Calculated properties

* HfNb4Mo (P-3m1): r2SCAN atomic volume 18.1 A^3/atom
* Li6CaBiSb2 (Immm, No. 71), no spin: r2SCAN E_f -0.71 eV/atom